Calculated properties

Q: What does MACE-MPA-0+D3(BJ) (machine-learned potential) give for Ge$_{2}$In$_{2}$O$_{7}$ in P2$_{1}$/c, #14?
A: The energy of formation is -1.84 eV/atom.

Q: What does r²SCAN give for ordered SrSiAs$_{0.5}$P$_{1.5}$ in C2, #5?
A: The mean distance from As to its 2 nearest neighbours is 2.353 Å and the mean distance from P to its 2 nearest neighbours is 2.248 Å.

Q: What does PET-MAD-S 1.6 (machine-learned potential) give for PdIn$_{2}$ intermetallic in I4/mcm, #140?
A: The lowest optical phonon at the zone centre (negative if imaginary) is 67.75 cm⁻¹.

Task: estimate the MACE-MPA-0 (machine-learned potential) result for the potassium niobium bismuth oxide K$_{3}$Nb$_{2}$BiO$_{9}$ in P-3m1, #164.
Answer: shear modulus (Hill average) 88.17 GPa, Young's modulus (Hill average) 216.2 GPa, elastic constant C11 246.2 GPa, elastic constant C12 68.72 GPa, elastic constant C13 83.58 GPa and elastic constant C33 220.9 GPa

Task: estimate the HSEsol result for LaNiO2 in P4/mmm (-2.4% biaxial strain in the (001) plane, other dimensions held).
Answer: net moment 0.24 μB/atom

Q: What does PBEsol+D3(BJ) give for the strontium gold arsenide Sr$_{2}$AuAs in R3m, #160 (remark: doubtful: the gap is so narrow that the bands may be crossed or inverted)?
A: The calculated smallest direct gap is 0.318 eV.

Q: What does GGA-PBEsol give for ScSn intermetallic in Cmcm, #63?
A: The density of states within about 0.2 eV of the Fermi level is 0.590 states/eV per atom, the mean Fermi velocity is 4.253 10⁵ m/s, the Drude plasma energy (mean over directions) is 3.635 eV and the resistivity times mean free path, ρλ (mean over directions) is 16.85 10⁻¹⁶ Ω m².

Task: estimate the GGA-PBEsol result for the rubidium strontium cadmium chloride Rb$_{2}$SrCdCl$_{6}$ in Fm-3m, #225.
Answer: volume 31.0 Å³/atom

Q: What does HISS give for CuAl2-type CuIn$_{2}$ in I4/mcm, #140?
A: The volume is 19.7 Å³/atom.

Task: estimate the r2SCAN+D3(BJ)+SOC result for the cesium potassium silver antimonide CsKAgSb in P2$_{1}$/m, #11.
Answer: calculated band gap 1.25 eV

Q: What does MACE-MPA-0 (machine-learned potential) give for SnGe in P3m1 (remark: without LO-TO splitting)?
A: The top optical phonon is 209 cm-1.

Task: estimate the HSE result for ordered MgBiAs$_{0.5}$P$_{0.5}$ in C2, #5.
Answer: volume 27.1 Å³/atom

Task: estimate the r²SCAN result for Li3InAl2Se6 in I-4.
Answer: static permittivity 7.4

Task: estimate the HSE result for Ti$_{3}$Zn$_{2}$Ga intermetallic in P4/mmm, #123 (-0.75% isotropic strain within the (001) plane).
Answer: lowest optical phonon at the zone centre (negative if imaginary) 103.8 cm⁻¹

Task: estimate the WC result for ordered CsNa$_{0.5}$Li$_{0.5}$Te$_{0.25}$Se$_{0.75}$ in Fmm2, #42.
Answer: calculated band gap 2.26 eV

Task: estimate the HSE result for InN$_{2}$SiTi$_{4}$ in P-6m2, #187.
Answer: bulk modulus 176 GPa

Task: estimate the optPBE-vdW result for the nickel antimonide Ni$_{3}$Sb in P6$_{3}$/mmc, #194.
Answer: density of states within about 0.4 eV of the Fermi level 0.896 states/eV per atom and highest zone-centre vibration of the computed cell 240.2 cm⁻¹

Task: estimate the mBEEF result for VFePtPd intermetallic in I-4m2, #119 (remark: doubtful).
Answer: energy of formation -0.46 eV/atom

Q: What does r²SCAN give for InAl2BN4 in P-42m (at 7.5 GPa)?
A: The volume is 9.9 Å³/atom.

Q: What does rSCAN give for the barium hafnium palladium oxide Ba$_{2}$HfPdO$_{6}$ in Fm-3m, #225?
A: The energy of formation is -2.71 eV/atom.

Task: estimate the r2SCAN+D3(BJ) result for the calcium lanthanum tantalum oxide Ca$_{2}$LaTaO$_{6}$ in C2/m, #12 (remark: doubtful: it includes the strain energy of another functional's geometry).
Answer: energy of formation -3.38 eV/atom

Q: What does DFT-LDA give for the tin cadmium selenide SnCd$_{4}$Se$_{5}$ in I-4, #82?
A: The calculated smallest direct gap is 1.351 eV.

Q: What does GGA-PBEsol give for ordered PdIn$_{0.5}$Al$_{0.5}$ in Fm-3m, #225?
A: The energy of formation is -0.65 eV/atom.

Q: What does WC give for Ag$_{2}$CuAl$_{3}$ intermetallic in P3m1, #156?
A: The volume is 15.4 Å³/atom.